Calculated properties

| Formula | Symmetry | Method | Remark | Result |
|---|---|---|---|---|
| monoclinic Ca2Bi2AlBO8 | Cm, monoclinic | r2SCAN+D3(BJ) | doubtful | hole eff. mass (directional harmonic avg.) 2.950 m₀ |
| tetragonal SbTaO4 | I41/a, tetragonal | HLE16 | - | hole eff. mass (directional harmonic avg.) 1.239 m₀ |
| trigonal BaMgLi2V2O8 | P-3, trigonal | GGA-PBEsol | doubtful | hole eff. mass (directional harmonic avg.) 2.955 m₀ |
| trigonal AlAsSnSe | P3m1, trigonal | rSCAN | - | hole eff. mass (directional harmonic avg.) 0.336 m₀ |
| GaAl3P3Sb | P3m1 | MS2 | - | hole eff. mass (directional harmonic avg.) 0.296 m₀ |
| Zn3CdSb8 | P1 | PBEsol+D3(BJ) | - | hole eff. mass (directional harmonic avg.) 0.327 m₀ |
| MgZn3S2Te2 | R3m | DFT-LDA | doubtful: the gap is so narrow that the bands may be inverted | hole eff. mass (directional harmonic avg.) 0.257 m₀ |
| triclinic Sn5PbO8 | P-1, triclinic | r²SCAN | - | hole eff. mass (directional harmonic avg.) 0.885 m₀ |
| monoclinic potassium aurate (KAuO2) | C2/m, monoclinic | r2SCAN+rVV10 | - | hole eff. mass (directional harmonic avg.) 1.625 m₀; median energy of optical excitations 6.380 eV |
| tetragonal YZnSbO | P4/nmm, tetragonal | AM05 | doubtful: the gap is so narrow that the bands may be inverted | hole eff. mass (directional harmonic avg.) 0.292 m₀ |
| monoclinic Cu2HfTe3 | P21/m, monoclinic | r²SCAN | - | hole eff. mass (directional harmonic avg.) 0.403 m₀ |
| cubic Rb3OI | Pm-3m, cubic | N12 | - | hole eff. mass (directional harmonic avg.) 1.090 m₀; GH 10.93 GPa; Hill Young's modulus EH 26.81 GPa; C11 33.17 GPa; C12 7.89 GPa |
| trigonal Ba3Se2Te | P-3m1, trigonal | r²SCAN | - | hole eff. mass (directional harmonic avg.) 0.580 m₀ |
| orthorhombic ZnCd4SSe4 | Imm2, orthorhombic | r2SCAN+D4 | - | hole eff. mass (directional harmonic avg.) 0.275 m₀ |
| tetragonal Y2VSbO8 | I-4m2, tetragonal | HLE16 | - | hole eff. mass (directional harmonic avg.) 5.302 m₀ |
| hexagonal LiHfNO | P-6m2, hexagonal | r²SCAN | - | hole eff. mass (directional harmonic avg.) 1.212 m₀ |